Computed values

stack of α-In2Se3-type Ga2Se3 (fourfold side up), α-In2Se3-type Ga2Se3 (fourfold side down) and α-In2Se3-type Ga2Se3 (fourfold side down) (bottom to top) in AcBbA BaAcB AbBcA stacking, sites lettered from the bottom, anions in capitals by r2SCAN+rVV10 (remark: not checked against measurements; rough, as the gap is nearly or fully closed) → spacing between the facing atomic planes of layers 1 and 2 (from the bottom) 3.315 Å, spacing between the facing atomic planes of layers 2 and 3 (from the bottom) 3.254 Å
stack of α-In2Se3 (fourfold side up), α-In2Se3 (fourfold side down) and α-In2Se3 (fourfold side down) (bottom to top) in AcBbA BcCaB CaAbC stacking, sites lettered from the bottom, anions in capitals by rev-vdW-DF2 (remark: not checked against measurements; rough, as the gap is nearly or fully closed) → spacing between the facing atomic planes of layers 1 and 2 (from the bottom) 3.022 Å, spacing between the facing atomic planes of layers 2 and 3 (from the bottom) 2.904 Å
a 4-layer stack of InSe in AbbA BaaB AccA CaaC stacking, sites lettered from the bottom, anions in capitals by rev-vdW-DF2 (remark: not checked against measurements) → spacing between the facing atomic planes of layers 1 and 2 (from the bottom) 3.078 Å, spacing between the facing atomic planes of layers 2 and 3 (from the bottom) 3.004 Å, spacing between the facing atomic planes of layers 3 and 4 (from the bottom) 3.078 Å
three-layer WSe2/MoSe2/WSe2 van der Waals heterostructure in the AbA CaC AcA configuration (listed from the bottom up), sites lettered from the bottom, anions in capitals, strained to a common lattice by DFT (LDA) (remark: not checked against measurements) → spacing between the facing atomic planes of layers 1 and 2 (from the bottom) 3.070 Å, spacing between the facing atomic planes of layers 2 and 3 (from the bottom) 3.058 Å
multilayer MoSe2 with 6 layers ordered AbA, BcB, CaC, AbA, BcB, CaC from the bottom up, sites lettered from the bottom, anions in capitals by r2SCAN+rVV10 → spacing between the facing atomic planes of layers 1 and 2 (from the bottom) 3.249 Å, spacing between the facing atomic planes of layers 2 and 3 (from the bottom) 3.240 Å, spacing between the facing atomic planes of layers 3 and 4 (from the bottom) 3.238 Å, spacing between the facing atomic planes of layers 4 and 5 (from the bottom) 3.239 Å, spacing between the facing atomic planes of layers 5 and 6 (from the bottom) 3.248 Å
a 5-layer stack of WSe2 in AbA CaC BcB CaC AbA stacking, sites lettered from the bottom, anions in capitals by optB86b-vdW (remark: not checked against measurements) → spacing between the facing atomic planes of layers 1 and 2 (from the bottom) 3.197 Å, spacing between the facing atomic planes of layers 2 and 3 (from the bottom) 3.198 Å, spacing between the facing atomic planes of layers 3 and 4 (from the bottom) 3.198 Å, spacing between the facing atomic planes of layers 4 and 5 (from the bottom) 3.197 Å
5-layer stack of BN in Ab Bc Cb Ba Ab stacking, sites lettered from the bottom, anions in capitals by optB86b-vdW (remark: not checked against measurements) → spacing between the facing atomic planes of layers 1 and 2 (from the bottom) 3.259 Å, spacing between the facing atomic planes of layers 2 and 3 (from the bottom) 3.263 Å, spacing between the facing atomic planes of layers 3 and 4 (from the bottom) 3.248 Å, spacing between the facing atomic planes of layers 4 and 5 (from the bottom) 3.275 Å
a 5-layer stack of MoS2 in AbA BcB CbC BcB CaC stacking, sites lettered from the bottom, anions in capitals by rev-vdW-DF2 (remark: not checked against measurements) → spacing between the facing atomic planes of layers 1 and 2 (from the bottom) 3.017 Å, spacing between the facing atomic planes of layers 2 and 3 (from the bottom) 3.040 Å, spacing between the facing atomic planes of layers 3 and 4 (from the bottom) 3.041 Å, spacing between the facing atomic planes of layers 4 and 5 (from the bottom) 3.018 Å
AbA CaC AcA CbC BcB polytype of 5-layer WS2, sites lettered from the bottom, anions in capitals by rev-vdW-DF2 (remark: not checked against measurements) → spacing between the facing atomic planes of layers 1 and 2 (from the bottom) 3.051 Å, spacing between the facing atomic planes of layers 2 and 3 (from the bottom) 3.056 Å, spacing between the facing atomic planes of layers 3 and 4 (from the bottom) 3.050 Å, spacing between the facing atomic planes of layers 4 and 5 (from the bottom) 3.056 Å
8-layer stack of H-MoTe2 in AbA BcB CaC AbA BcB CaC AbA BcB stacking, sites lettered from the bottom, anions in capitals by r2SCAN+rVV10 → spacing between the facing atomic planes of layers 1 and 2 (from the bottom) 3.572 Å, spacing between the facing atomic planes of layers 2 and 3 (from the bottom) 3.563 Å, spacing between the facing atomic planes of layers 3 and 4 (from the bottom) 3.560 Å, spacing between the facing atomic planes of layers 4 and 5 (from the bottom) 3.560 Å, spacing between the facing atomic planes of layers 5 and 6 (from the bottom) 3.561 Å, spacing between the facing atomic planes of layers 6 and 7 (from the bottom) 3.565 Å
a stack of WS2, MoS2 and WS2 (bottom to top) in AbA BcB CaC stacking, sites lettered from the bottom, anions in capitals, strained to a common lattice by rev-vdW-DF2 (remark: not checked against measurements) → spacing between the facing atomic planes of layers 1 and 2 (from the bottom) 3.030 Å, spacing between the facing atomic planes of layers 2 and 3 (from the bottom) 3.035 Å
4-layer stack of WSi2N4 in AbBcBbA BcCaCcB AbBcBbA BcCaCcB stacking, sites lettered from the bottom, anions in capitals by rev-vdW-DF2 (remark: not checked against measurements) → spacing between the facing atomic planes of layers 1 and 2 (from the bottom) 2.996 Å, spacing between the facing atomic planes of layers 2 and 3 (from the bottom) 2.996 Å, spacing between the facing atomic planes of layers 3 and 4 (from the bottom) 2.996 Å
a 3-layer stack of GaSe in AbbA CaaC AbbA stacking, sites lettered from the bottom, anions in capitals by r2SCAN+rVV10 → spacing between the facing atomic planes of layers 1 and 2 (from the bottom) 3.307 Å, spacing between the facing atomic planes of layers 2 and 3 (from the bottom) 3.307 Å
3-layer stack of MoSi2N4 in AbBcBbA BcCaCcB AbBcBbA stacking, sites lettered from the bottom, anions in capitals by optB86b-vdW (remark: not checked against measurements) → spacing between the facing atomic planes of layers 1 and 2 (from the bottom) 2.986 Å, spacing between the facing atomic planes of layers 2 and 3 (from the bottom) 2.986 Å
stack of α-In2Se3-type In2S3 (fourfold side up), α-In2Se3-type In2S3 (fourfold side down) and α-In2Se3-type In2S3 (fourfold side down) (bottom to top) in AcBbA BaAcB AbBcA stacking, sites lettered from the bottom, anions in capitals by optB86b-vdW (remark: not checked against measurements; rough, as the gap is nearly or fully closed) → spacing between the facing atomic planes of layers 1 and 2 (from the bottom) 3.000 Å, spacing between the facing atomic planes of layers 2 and 3 (from the bottom) 2.927 Å
3-layer stack of GaS in AbbA BaaB AbbA stacking, sites lettered from the bottom, anions in capitals by optB86b-vdW (remark: not checked against measurements) → spacing between the facing atomic planes of layers 1 and 2 (from the bottom) 3.146 Å, spacing between the facing atomic planes of layers 2 and 3 (from the bottom) 3.146 Å